DFT results

bare RuAl (110) substrate, C atom (bonded to 3 H and Si; one of 3 alike) of intact adsorbed SiMe3(OH), areal coverage of 1.00 per square nanometer by r2SCAN+rVV10 -> carbon–hydrogen bond length 1.09 Å, carbon–silicon bond length 1.86 Å, perpendicular height above the outermost heavy atom of the adsorbate-free substrate 5.2 Å
CaTiO3 perovskite, (111) film at +2% biaxial strain, space group Pc, pseudocubic axes a ≤ b ≤ c, single domain at 0 K and fixed strain by LDA (remark: the same calculation in r2SCAN+rVV10 missed its lab check; the cell is polar, so this may be a frozen ferroelectric's response; r2SCAN+rVV10 overestimates undoped CaTiO3's permittivity) -> out-of-plane dielectric constant between fields of ±1 MV/cm 214, induced out-of-plane polarisation at a field of 1 MV/cm, in the stiffer sense 17.48 μC cm⁻², out-of-plane Wst at 1 MV/cm (stiffer field polarity) 7.28 J/cm³
acid hydrolysis of the Zr–N bond by aqueous H3O⁺ in the Zr(OH)3-NHZr(OH)3 cluster model of an oxidized zirconium nitride surface, hydrolysis in 1 M etchant with 3 extra explicit solvent waters by r2SCAN-D4/SMD//B3LYP-D4 (remark: this method missed its lab check; no saddle was found, so a constrained structure stands in for it; includes the metal's uptake of water; the metal may hold too few waters; forms with a further bridge, which can be much lower, were left out) -> activation free energy ΔG‡ for breaking the Zr-N bond at 25 °C (referenced to infinitely separated reactants) -104.8 kJ mol⁻¹
interstitial O at the (112)[1-10] symmetric tilt grain boundary in θ-CuAl2, one solute atom per 0.83 nm² by RPBE (remark: not checked against measurements; the fracture surfaces are metastable) -> effect of solute on work of separation, per solute atom, Rice-Wang (positive = cohesion-enhancing, negative = embrittling), without solute rearrangement to other surface sites -0.01 eV